LiB13C2 (Imma), (011) surface, ending in Li over 2 B by DFT-r2SCAN => surface relaxation Δz of the outer Li atoms (relative to the slab center, outward positive) -0.26 Å
LaIrSi(110) surface (#198), La-terminated, with LaIrSi beneath by DFT-r2SCAN => surface relaxation Δz of the outer La atoms (relative to the slab center, outward positive) -0.30 Å
BaTe2O6(110) surface (#63), terminated by O (out of BaO), with Te, 2 O, Ba (out of BaO) and 2 O beneath by DFT-r2SCAN => surface relaxation Δz of the outer O atoms (relative to the slab center, outward positive) -0.21 Å
Ca5Si4 (C2/m), (010) surface, ending in Ca5Si4 over Ca5Si4 by DFT-r2SCAN => surface relaxation Δz of the outer Si atoms (relative to the slab center, outward positive) -0.16 Å
CsNb(PO4)2 (C2/m), (11-2) surface, ending in 2 O over O by DFT-r2SCAN => surface relaxation Δz of the outer O atoms (relative to the slab center, outward positive) -0.15 Å
Ca3PdAg2(103) surface (#123), Ca3PdAg2-terminated, with Ca3PdAg2 beneath by DFT-r2SCAN => surface relaxation Δz of the outer Ca atoms (relative to the slab center, outward positive) 0.09 Å, surface relaxation Δz of the outer Pd atoms (relative to the slab center, outward positive) -0.58 Å
YNiC2(100) surface (#38), terminated by a half-occupied layer of Y, with NiC2 beneath by DFT-r2SCAN => surface relaxation Δz of the outer Y atoms (relative to the slab center, outward positive) -0.24 Å
Sr2WO5(100) surface (#62), terminated by 2 O, with Sr (out of SrW), O, W (out of SrW) and O beneath by DFT-r2SCAN => surface relaxation Δz of the outer O atoms (relative to the slab center, outward positive) -0.22 Å
BaIn2Te2S2(010) surface (#66), terminated by a half-occupied layer of Ba, with S beneath by r²SCAN+rVV10 => surface relaxation Δz of the outer Ba atoms (relative to the slab center, outward positive) -0.43 Å
MgGeP2(101) surface (#122), terminated by a half-occupied layer of P, with Mg beneath by DFT-r2SCAN => surface relaxation Δz of the outer P atoms (relative to the slab center, outward positive) -0.39 Å
m-Ni4B3(110) surface, Ni-terminated, with NiB beneath by DFT-r2SCAN => surface relaxation Δz of the outer Ni atoms (relative to the slab center, outward positive) -0.13 Å
CaGe2O5 (P-1), (010) surface, ending in O over CaGeO by DFT-r2SCAN => surface relaxation Δz of the outer O atoms (relative to the slab center, outward positive) 0.02 Å
NbMnSi(10-10) surface (#189), Nb-terminated, with Si beneath by DFT-r2SCAN => surface relaxation Δz of the outer Nb atoms (relative to the slab center, outward positive) -0.17 Å
W3Mo(011) surface (#10), terminated by a half-occupied layer of Mo, with W beneath by DFT-r2SCAN => surface relaxation Δz of the outer Mo atoms (relative to the slab center, outward positive) -0.20 Å
MnPtSb (F-43m), (100) surface, ending in half a plane of Pt over MnSb by DFT-r2SCAN => surface relaxation Δz of the outer Pt atoms (relative to the slab center, outward positive) -0.45 Å
GaAl3N4 (Pmn21), (010) surface, ending in GaAlN2 over Al2N2 by DFT-r2SCAN => surface relaxation Δz of the outer N atoms (relative to the slab center, outward positive) -0.05 Å, surface relaxation Δz of the outer Al atoms (relative to the slab center, outward positive) -0.26 Å, surface relaxation Δz of the outer Ga atoms (relative to the slab center, outward positive) -0.26 Å